Task: estimate the RPBE on r2SCAN geometries result for Al_Ta in a-Ta50N32O18 (mean over sites) (remark: not checked against measurements; a learned potential made the glass).
Answer: substitutional formation energy referenced to bulk Al and bulk Ta 0.22 eV